Calculations on corundum-type In2O3 [R-3c] with PET-OMAD-S (machine-learned potential) yield a frequency of the lowest Γ-point optical mode (negative values denote imaginary frequencies) of 121.1 cm-1. Calculations on ordered Ge0.125Si0.875 [Amm2] ([001] axis strained uniaxially by -0.5%) with GFN1-xTB (tight binding) yield a frequency of the lowest Γ-point optical mode (negative values denote imaginary frequencies) of 76.65 cm-1. Calculations on LuYTa2O8 [C2] with PBE yield a frequency of the lowest Γ-point optical mode (negative values denote imaginary frequencies) of 99.47 cm-1. With LDA, we obtain for ordered W0.5Mo0.5N [P63/mmc] a frequency of the lowest Γ-point optical mode (negative values denote imaginary frequencies) of 82.73 cm-1. Calculations on Hg2Zn4Se3Te3 [P3m1] with r2SCAN yield a frequency of the lowest Γ-point optical mode (negative values denote imaginary frequencies) of 18.59 cm-1. Calculations on TlAlSSe [R3m] ((0001) plane strained biaxially by +2.25%) with PET-OMat-S (machine-learned potential) yield a frequency of the lowest Γ-point optical mode (negative values denote imaginary frequencies) of 37.77 cm-1. Calculations on WMoS2Se2 [P-6m2] (under biaxial strain of +1% in the (0001) plane, other dimensions fixed) with PET-OMAD-S+D3(BJ) (machine-learned potential) yield a frequency of the lowest Γ-point optical mode (negative values denote imaginary frequencies) of 33.80 cm-1. With PET-OMat-S (machine-learned potential), we obtain for Al3NAsSb [P3m1] a frequency of the lowest Γ-point optical mode (negative values denote imaginary frequencies) of 47.46 cm-1. With PBEsol, we obtain for Cd2SSe [P3m1] (-1.5% biaxial strain in the (11-20) plane) a frequency of the lowest Γ-point optical mode (negative values denote imaginary frequencies) of 33.90 cm-1. Calculations on wurtzite GaN [P63mc] with Stillinger-Weber (force field) yield a frequency of the lowest Γ-point optical mode (negative values denote imaginary frequencies) of 172.1 cm-1. With MACE-MPA-0 (machine-learned potential), we obtain for HfNb4C5 [R-3m] a frequency of the lowest Γ-point optical mode (negative values denote imaginary frequencies) of 93.90 cm-1. Calculations on orthorhombic LaScO3 [Pnma] with PBEsol yield a frequency of the lowest Γ-point optical mode (negative values denote imaginary frequencies) of 90.21 cm-1.